{"formula": "MgMnSe2", "sg": "P4/mmm", "xc": "HSE06", "calculated bandgap energy [eV]": 2.3}
{"formula": "Ti5Ga6", "sg": "Immm", "xc": "r2SCAN", "ρλ figure of merit along the worst transport axis [×10⁻¹⁶ Ω m²]": 42.9}
{"formula": "TiVBi", "sg": "I4/mmm", "xc": "r2SCAN+rVV10", "bandgap calculated with spin–orbit coupling (SOC) [eV]": 0.00}
{"formula": "LaPdGe3", "sg": "P2/m", "xc": "r2SCAN", "absorption cross section per particle volume (C_abs/V) for a small sphere immersed in water, 400 to 700 nm [μm²/μm³]": 14, "absorption cross section per particle volume (C_abs/V) for a small sphere immersed in water, 700 to 1350 nm [μm²/μm³]": 5.4}
{"formula": "Ni7GaSi2", "sg": "I4/mmm", "xc": "r2SCAN", "shortest Ni–Si bond length [Å]": 2.24, "shortest Ni–Ga bond length [Å]": 2.49, "d_NN(Ni–Ni) [Å]": 2.49}
{"formula": "Y3SnTe2", "sg": "Immm", "xc": "r2SCAN+rVV10", "n(Te 5s) per atom summed over filled states": 1.6, "E_F-referenced center of mass of the occupied Te 5s partial DOS [eV]": -12.68, "n(Te 5p) per atom summed over filled states": 4.5, "E_F-referenced center of mass of the occupied Te 5p partial DOS [eV]": -4.36}
{"formula": "YAmN2", "sg": "R-3m", "xc": "r2SCAN", "imaginary part of the interband dielectric function at 3 eV": 6.2, "imaginary part of the interband dielectric function at 5 eV": 3.5}
{"formula": "Zr2Pd4Cu3", "sg": "C2/m", "xc": "r2SCAN", "density of states at the Fermi level [per eV per atom]": 0.46}